At the r²SCAN ΔSCF on HSE06 geometries level, a Si atom (bonded to 4 Si at 2.33 to 2.36 Å; 2.6 Å from the defect's centre; 7.9 Å into the Si from the other interface) at interstitial H (charge -1; 8.5 Å into the Si from the interface) in a stack of SiO2 on Si(111) (remark: atoms' shifts narrowly missed their lab check; one small model of the interface; the frozen core made Si's shifts 12% too large in test molecules) shows a change in the same atom's Si 2p binding energy on introducing the defect of -0.55 eV.